First-principles data

compound & symmetry & system & functional & remark & result \\
\hline
ZrNi3Ge4 & Pm & - & MACE-MPA-0 (machine-learned potential) & - & lowest zone-centre optic mode frequency (negative when imaginary) 64.93 cm^-1 \\
CuAl2-type In$_2$Ag & - & uniaxial [110] strain of +1.5%, laterally clamped & DFT (r2SCAN) & - & mean nearest-neighbour (NN) spacing 2.942 Å; minimum first-shell distance around In 2.969 Å; largest In–ligand distance in the first coordination shell 3.722 Å \\
WYN$_3$ & No. 161 & - & DFT (PBEsol) & - & average volume per atom 12.0 Å3/atom \\
PtAgSr$_6$ & No. 143 & - & PET-OMat-S (machine-learned potential) & - & formation energy from the elements -0.34 eV/atom \\
IrBa$_2$O$_4$ & No. 139 & -1% equibiaxial strain in (001) & DFT (r2SCAN) & - & electronic density of states near the Fermi level (within about 0.2 eV) 0.484 states/eV per atom; strain energy E$_s$ 3.075 meV/atom; avg. in-plane stress (+ = tension) -3.359 GPa \\
AlIrO$_4$ & No. 113 & - & vdW-DF & doubtful: it includes the strain energy of another functional's geometry & energy relative to the ordered I41md structure 10.88 meV/atom \\
SnPb$_4$Se$_2$Te$_3$ & No. 44 & +4.5% equibiaxial strain in (010) & r²SCAN50 & - & calculated band gap 2.76 eV \\
BaCuO2 & Cmmm & -0.8% uniaxial strain along [010] & HSE12s & - & calculated band gap 0.00 eV \\